DFT results

r2SCAN with HSE06 band edges run on monoclinic VK3O3S in P21/m, monoclinic, vacant vanadium site (Va_V) (remark: further charges may be stable) finished: zero-phonon line energy E_ZPL for capture of a hole by the defect with charge 0 = 3.03 eV, lattice reorganization energy λ (h⁺ capture, initial q = 0) = 0.86 eV, mean phonon energy ħω for hole capture at q = 0 = 72 meV, lower bound on the HR factor for hole capture at charge 0 = 11.9, classical barrier for nonradiative hole capture in charge state 0 = 1.38 eV, free-to-bound emission peak (radiative hole capture, initial q = 0) = 2.18 eV
r2SCAN with HSE06 band edges run on tetragonal calcium zinc fluoride CaZnF4 in I41/a, tetragonal, interstitial fluorine (F_i) (remark: further charges may be stable) finished: zero-phonon line for electron capture in charge state 0 = 4.87 eV, Franck–Condon relaxation energy on electron trapping by the 0 charge state = 3.09 eV, average vibrational quantum for electron capture by a centre of charge 0 = 51 meV, classical NMP barrier (e⁻ capture, initial charge state 0) = 0.26 eV, emission peak energy for radiative electron capture in charge state 0 = 1.78 eV, emission FWHM at room temperature for electron capture in charge state 0 = 1.08 eV
r2SCAN with HSE06 band edges run on alpha-W2La2O9, niobium-for-tungsten substitution (Nb_W), crystallographic site 2i, (x, y, z) = (0.34, 0.35, 0.8) finished: zero-phonon line for electron capture in charge state 0 = 3.44 eV, Franck–Condon relaxation energy on electron trapping by the 0 charge state = 1.21 eV, average vibrational quantum for electron capture by a centre of charge 0 = 50 meV, lower bound on the electron–phonon coupling strength (Huang–Rhys S) for electron capture at defect charge 0 = 24.2, classical NMP barrier (e⁻ capture, initial charge state 0) = 1.02 eV, emission peak energy for radiative electron capture in charge state 0 = 2.23 eV
DD-RSH-CAM run on h-boron nitride in P63/mmc, hexagonal, lithium-for-boron substitution (Li_B) finished: zero-phonon line for electron capture in charge state 0 = 3.54 eV, Franck–Condon relaxation energy on electron trapping by the 0 charge state = 0.74 eV, average vibrational quantum for electron capture by a centre of charge 0 = 123 meV, lower bound on the electron–phonon coupling strength (Huang–Rhys S) for electron capture at defect charge 0 = 6.0, classical NMP barrier (e⁻ capture, initial charge state 0) = 2.67 eV, emission peak energy for radiative electron capture in charge state 0 = 2.80 eV
r2SCAN with HSE06 band edges run on triclinic potassium orthostannate in P-1, triclinic, tin-on-potassium antisite (Sn_K), crystallographic site 2i, (x, y, z) = (0.22, 0.46, 0.12) (remark: further charges may be stable) finished: zero-phonon line for electron capture in charge state +3 = 2.53 eV, Franck–Condon relaxation energy on electron trapping by the +3 charge state = 1.12 eV, average vibrational quantum for electron capture by a centre of charge +3 = 29 meV, lower bound on the electron–phonon coupling strength (Huang–Rhys S) for electron capture at defect charge +3 = 39.0, classical NMP barrier (e⁻ capture, initial charge state +3) = 0.45 eV, emission peak energy for radiative electron capture in charge state +3 = 1.41 eV
r2SCAN with HSE06 band edges run on CsCdP3O9 in Pnma, Cs vacancy (remark: further charges may be stable) finished: zero-phonon line for electron capture in charge state 0 = 4.69 eV, Franck–Condon relaxation energy on electron trapping by the 0 charge state = 1.53 eV, average vibrational quantum for electron capture by a centre of charge 0 = 79 meV, classical NMP barrier (e⁻ capture, initial charge state 0) = 1.64 eV, emission peak energy for radiative electron capture in charge state 0 = 3.16 eV, emission FWHM at room temperature for electron capture in charge state 0 = 0.86 eV
r2SCAN+rVV10 with HSE06 band edges run on monoclinic Ba2SiSe4 in P21/m, monoclinic, silicon-on-selenium antisite (Si_Se), 2e site (0.59, 0.25, 0.36) finished: zero-phonon line energy E_ZPL for capture of a hole by the defect with charge -1 = 1.85 eV, lattice reorganization energy λ (h⁺ capture, initial q = -1) = 0.45 eV, mean phonon energy ħω for hole capture at q = -1 = 28 meV, lower bound on the HR factor for hole capture at charge -1 = 16.0, classical barrier for nonradiative hole capture in charge state -1 = 1.11 eV, free-to-bound emission peak (radiative hole capture, initial q = -1) = 1.40 eV
HSE run on rutile titania, sodium interstitial (Na_i) (remark: further charges may be stable) finished: zero-phonon line energy E_ZPL for capture of a hole by the defect with charge 0 = 3.11 eV, lattice reorganization energy λ (h⁺ capture, initial q = 0) = 0.78 eV, mean phonon energy ħω for hole capture at q = 0 = 84 meV, lower bound on the HR factor for hole capture at charge 0 = 9.3, classical barrier for nonradiative hole capture in charge state 0 = 1.73 eV, free-to-bound emission peak (radiative hole capture, initial q = 0) = 2.32 eV
r2SCAN with HSE06 band edges run on columbite-type zinc metavanadate, interstitial oxygen (O_i) (remark: further charges may be stable) finished: zero-phonon line for electron capture in charge state +1 = 1.93 eV, Franck–Condon relaxation energy on electron trapping by the +1 charge state = 0.96 eV, average vibrational quantum for electron capture by a centre of charge +1 = 72 meV, lower bound on the electron–phonon coupling strength (Huang–Rhys S) for electron capture at defect charge +1 = 13.3, classical NMP barrier (e⁻ capture, initial charge state +1) = 0.25 eV, emission peak energy for radiative electron capture in charge state +1 = 0.97 eV
r2SCAN with HSE06 band edges run on orthorhombic calcium titanium oxide Ca2TiO4 in Pnma, orthorhombic, lanthanum-for-calcium substitution (La_Ca), crystallographic site 4c, frac. coords. [0.22, 0.25, 0.49] (remark: further charges may be stable) finished: zero-phonon line energy E_ZPL for capture of a hole by the defect with charge 0 = 4.43 eV, lattice reorganization energy λ (h⁺ capture, initial q = 0) = 1.25 eV, mean phonon energy ħω for hole capture at q = 0 = 70 meV, lower bound on the HR factor for hole capture at charge 0 = 17.9, classical barrier for nonradiative hole capture in charge state 0 = 2.02 eV, free-to-bound emission peak (radiative hole capture, initial q = 0) = 3.18 eV
r2SCAN with HSE06 band edges run on orthorhombic diarsenic pentoxide in P212121, orthorhombic, carbon-for-oxygen substitution (C_O), site 4a: 0.21 0.22 0.25 (remark: further charges may be stable) finished: zero-phonon line energy E_ZPL for capture of a hole by the defect with charge -2 = 2.96 eV, lattice reorganization energy λ (h⁺ capture, initial q = -2) = 0.82 eV, mean phonon energy ħω for hole capture at q = -2 = 62 meV, lower bound on the HR factor for hole capture at charge -2 = 13.3, classical barrier for nonradiative hole capture in charge state -2 = 1.39 eV, free-to-bound emission peak (radiative hole capture, initial q = -2) = 2.13 eV
r2SCAN+rVV10 with HSE06 band edges run on tetragonal magnesium cadmium telluride MgCdTe2 in I-42d, tetragonal, vanadium-for-magnesium substitution finished: zero-phonon line for electron capture in charge state +1 = 1.32 eV, Franck–Condon relaxation energy on electron trapping by the +1 charge state = 0.30 eV, average vibrational quantum for electron capture by a centre of charge +1 = 18 meV, lower bound on the electron–phonon coupling strength (Huang–Rhys S) for electron capture at defect charge +1 = 17.0, classical NMP barrier (e⁻ capture, initial charge state +1) = 0.86 eV, emission peak energy for radiative electron capture in charge state +1 = 1.02 eV
HSE run on CdI2-type hafnium disulphide, phosphorus-for-sulfur substitution (P_S) finished: zero-phonon line for electron capture in charge state 0 = 1.28 eV, Franck–Condon relaxation energy on electron trapping by the 0 charge state = 0.49 eV, average vibrational quantum for electron capture by a centre of charge 0 = 27 meV, lower bound on the electron–phonon coupling strength (Huang–Rhys S) for electron capture at defect charge 0 = 18.1, classical NMP barrier (e⁻ capture, initial charge state 0) = 0.32 eV, emission peak energy for radiative electron capture in charge state 0 = 0.79 eV
r2SCAN with HSE06 band edges run on orthorhombic barium gallium fluoride BaGaF5 in P212121, orthorhombic, yttrium-for-barium substitution (Y_Ba) finished: zero-phonon line energy E_ZPL for capture of a hole by the defect with charge -1 = 6.47 eV, lattice reorganization energy λ (h⁺ capture, initial q = -1) = 2.25 eV, mean phonon energy ħω for hole capture at q = -1 = 40 meV, lower bound on the HR factor for hole capture at charge -1 = 56.5, classical barrier for nonradiative hole capture in charge state -1 = 1.98 eV, free-to-bound emission peak (radiative hole capture, initial q = -1) = 4.22 eV
r2SCAN+rVV10 with HSE06 band edges run on monoclinic hafnium titanium sulfide Hf2TiS6 in C2/m, monoclinic, niobium-for-hafnium substitution (Nb_Hf) finished: zero-phonon line energy E_ZPL for capture of a hole by the defect with charge 0 = 0.87 eV, lattice reorganization energy λ (h⁺ capture, initial q = 0) = 0.33 eV, mean phonon energy ħω for hole capture at q = 0 = 35 meV, lower bound on the HR factor for hole capture at charge 0 = 9.6, classical barrier for nonradiative hole capture in charge state 0 = 0.22 eV, free-to-bound emission peak (radiative hole capture, initial q = 0) = 0.54 eV
DD-RSH-CAM run on monoclinic hafnium dioxide in P21/c, monoclinic, molybdenum interstitial (Mo_i) (remark: further charges may be stable) finished: zero-phonon line energy E_ZPL for capture of a hole by the defect with charge +2 = 3.48 eV, lattice reorganization energy λ (h⁺ capture, initial q = +2) = 1.31 eV, mean phonon energy ħω for hole capture at q = +2 = 59 meV, classical barrier for nonradiative hole capture in charge state +2 = 0.90 eV, free-to-bound emission peak (radiative hole capture, initial q = +2) = 2.17 eV, PL band width W(300 K) for hole capture by the +2 state = 0.72 eV
r2SCAN+rVV10 with HSE06 band edges run on B3 magnesium selenide, vacant magnesium site (Va_Mg) (remark: further charges may be stable) finished: zero-phonon line for electron capture in charge state -1 = 1.35 eV, Franck–Condon relaxation energy on electron trapping by the -1 charge state = 0.59 eV, average vibrational quantum for electron capture by a centre of charge -1 = 31 meV, lower bound on the electron–phonon coupling strength (Huang–Rhys S) for electron capture at defect charge -1 = 19.5, classical NMP barrier (e⁻ capture, initial charge state -1) = 0.24 eV, emission peak energy for radiative electron capture in charge state -1 = 0.76 eV
r2SCAN with HSE06 band edges run on triclinic lithium tungsten oxide Li4WO5 in P-1, triclinic, interstitial lithium (Li_i) (remark: further charges may be stable) finished: zero-phonon line energy E_ZPL for capture of a hole by the defect with charge 0 = 3.88 eV, lattice reorganization energy λ (h⁺ capture, initial q = 0) = 1.31 eV, mean phonon energy ħω for hole capture at q = 0 = 66 meV, lower bound on the HR factor for hole capture at charge 0 = 19.6, classical barrier for nonradiative hole capture in charge state 0 = 1.27 eV, free-to-bound emission peak (radiative hole capture, initial q = 0) = 2.58 eV
r2SCAN with HSE06 band edges run on rhombohedral MgBa2C6O6N6 in R-3, rhombohedral, nitrogen-on-oxygen antisite (N_O) finished: zero-phonon line for electron capture in charge state 0 = 2.88 eV, Franck–Condon relaxation energy on electron trapping by the 0 charge state = 1.02 eV, average vibrational quantum for electron capture by a centre of charge 0 = 108 meV, classical NMP barrier (e⁻ capture, initial charge state 0) = 0.84 eV, emission peak energy for radiative electron capture in charge state 0 = 1.85 eV, emission FWHM at room temperature for electron capture in charge state 0 = 0.79 eV
r2SCAN with HSE06 band edges run on rhombohedral lithium tantalum niobium oxide Li4Ta3NbO12 in R3, rhombohedral, europium-for-lithium substitution (Eu_Li), site 3a: 0 0 0 (remark: further charges may be stable) finished: zero-phonon line energy E_ZPL for capture of a hole by the defect with charge +1 = 3.34 eV, lattice reorganization energy λ (h⁺ capture, initial q = +1) = 0.64 eV, mean phonon energy ħω for hole capture at q = +1 = 68 meV, lower bound on the HR factor for hole capture at charge +1 = 9.3, classical barrier for nonradiative hole capture in charge state +1 = 2.86 eV, free-to-bound emission peak (radiative hole capture, initial q = +1) = 2.70 eV
r2SCAN with HSE06 band edges run on tetragonal copper magnesium gallium sulfide CuMg2GaS4 in I-42m, tetragonal, fluorine-for-sulfur substitution (F_S) finished: zero-phonon line energy E_ZPL for capture of a hole by the defect with charge 0 = 1.83 eV, lattice reorganization energy λ (h⁺ capture, initial q = 0) = 0.81 eV, mean phonon energy ħω for hole capture at q = 0 = 24 meV, lower bound on the HR factor for hole capture at charge 0 = 33.9, classical barrier for nonradiative hole capture in charge state 0 = 0.31 eV, free-to-bound emission peak (radiative hole capture, initial q = 0) = 1.01 eV
r2SCAN with HSE06 band edges run on orthorhombic indium aluminum nitride InAlN2 in Pna21, orthorhombic, vacant aluminum site (Va_Al) (remark: further charges may be stable) finished: zero-phonon line energy E_ZPL for capture of a hole by the defect with charge +1 = 1.63 eV, lattice reorganization energy λ (h⁺ capture, initial q = +1) = 0.68 eV, mean phonon energy ħω for hole capture at q = +1 = 56 meV, lower bound on the HR factor for hole capture at charge +1 = 12.1, classical barrier for nonradiative hole capture in charge state +1 = 0.34 eV, free-to-bound emission peak (radiative hole capture, initial q = +1) = 0.95 eV
r2SCAN+rVV10 with HSE06 band edges run on W7MoSe16 in P-6m2, Fe on W's site, site 3k at 0.83 0.17 0.5 finished: zero-phonon line energy E_ZPL for capture of a hole by the defect with charge -1 = 0.88 eV, lattice reorganization energy λ (h⁺ capture, initial q = -1) = 0.10 eV, mean phonon energy ħω for hole capture at q = -1 = 17 meV, lower bound on the HR factor for hole capture at charge -1 = 5.7, classical barrier for nonradiative hole capture in charge state -1 = 1.56 eV, free-to-bound emission peak (radiative hole capture, initial q = -1) = 0.78 eV
r2SCAN with HSE06 band edges run on beta-AgVO3 in Cm, Tm incorporated on the Ag sublattice, position 2a, x/a = 0.3, y/b = 0, z/c = 0.91 (remark: further charges may be stable) finished: zero-phonon line energy E_ZPL for capture of a hole by the defect with charge +1 = 1.95 eV, lattice reorganization energy λ (h⁺ capture, initial q = +1) = 0.31 eV, mean phonon energy ħω for hole capture at q = +1 = 75 meV, lower bound on the HR factor for hole capture at charge +1 = 4.1, classical barrier for nonradiative hole capture in charge state +1 = 2.22 eV, free-to-bound emission peak (radiative hole capture, initial q = +1) = 1.65 eV